Crystal	Space group	Case	Theory	Result
Ti2PdAu	Fm-3m	-	HSE12s	density of states within about 0.2 eV of the Fermi energy 1.131 states/eV per atom; Fermi-surface average of v_F 3.463 10⁵ m/s
BiIn₄Sb₂Se	I-42m, no. 121	+2% (100) biaxial strain	HSE	density of states within about 0.2 eV of the Fermi energy 0.235 states/eV per atom; E_strained − E_unstrained 3.756 meV/atom; average in-plane stress (tensile positive) 0.837 GPa
cubic perovskite MoBaO₃	Pm-3m, no. 221	-2% strain applied along the [111] axis	DFT-LDA	density of states within about 0.2 eV of the Fermi energy 0.377 states/eV per atom
MgLa2Y	P4mm	-0.8% biaxial strain in the (001) plane	HSE	density of states within about 0.2 eV of the Fermi energy 1.025 states/eV per atom; Fermi-surface average of v_F 2.957 10⁵ m/s; E_strained − E_unstrained 0.673 meV/atom; average in-plane stress (tensile positive) -0.310 GPa